Computed values

| Crystal | Theory | Minimum atom–atom distance between film and substrate [Å] | Potential step due to the interface dipole [eV] |
|---|---|---|---|
| hexagonal Ru (0001)/β-BeO2H2 (101) stack | r2SCAN+rVV10 | 2.15 | 1.56 |
| Pmmn CuTe(001) on Fm-3m CaO(100) | r2SCAN+rVV10 | 3.43 | 0.451 |
| α-Al (111)/trigonal CdAs2O6 (10-12) stack | r2SCAN+rVV10 | 1.75 | -0.843 |
| cubic NbN (100)/orthorhombic Sb2S3 (100) stack | r2SCAN+rVV10 | 2.50 | -1.17 |
| cubic TiC (100)/hexagonal MnTe (11-20) stack | r2SCAN+rVV10 | 2.06 | 0.116 |
| I41/amd Sn(100) on P-3m1 CaMg2As2(0001), fit 3 | r2SCAN+rVV10 | 2.92 | 0.777 |
| fluorite-type NiSi2 (110)/hexagonal GaN (11-20) stack | r2SCAN+rVV10 | 1.80 | 0.357 |
| fcc Pt (111)/cubic MgAl2O4 (111) stack, lattice match 3 | r2SCAN+rVV10 | 2.22 | 3.94 |
| Pmn21 WTe2(001) on P-4m2 HgCdTe2(100) [zincblende (110)] | r2SCAN+rVV10 | 3.56 | -0.109 |
| tetragonal MoSi2 (001)/orthorhombic YCuS2 (100) stack | r2SCAN+rVV10 | 2.21 | -0.0488 |
| cubic NbN (100)/chalcopyrite-type CuPN2 (101) stack | r2SCAN+rVV10 | 1.88 | -1.95 |
| orthorhombic PtSi (101)/tetragonal HgCdTe2 (100) [zincblende (110)] stack | r2SCAN+rVV10 | 2.70 | 0.435 |